Computed values

AlGa4Ir (No. 140), -3.6% equibiaxial strain in (001)
functional: r2SCAN
out-of-plane strain ε_⊥ for the (001) orientation: 2.916 %

Ag5FCl4 (No. 139), +1.2% equibiaxial strain in (001)
functional: r2SCAN
out-of-plane strain ε_⊥ for the (001) orientation: -1.102 %

Fe2WCSn (No. 123), -2% equibiaxial strain in (001)
functional: PBEsol
out-of-plane strain ε_⊥ for the (001) orientation: 0.769 %

TiVO4 (I-4m2), +0.75% biaxial strain in the (001) plane
functional: r2SCAN
out-of-plane strain ε_⊥ for the (001) orientation: -1.125 %

Ir3MoTi2Hf2 (No. 119), +0.5% equibiaxial strain in (001)
functional: r2SCAN
out-of-plane strain ε_⊥ for the (001) orientation: -0.353 %

Ni2Co2Fe3Mn3 (No. 99), -2.25% equibiaxial strain in (001)
functional: PBEsol
remark: doubtful
out-of-plane strain ε_⊥ for the (001) orientation: 2.067 %

Fe2B (I4/mcm), +1.2% biaxial strain in the (001) plane
functional: PBEsol
out-of-plane strain ε_⊥ for the (001) orientation: -0.727 %

hafnium zirconate (No. 88), -1% equibiaxial strain in (001)
functional: PBEsol
out-of-plane strain ε_⊥ for the (001) orientation: 0.451 %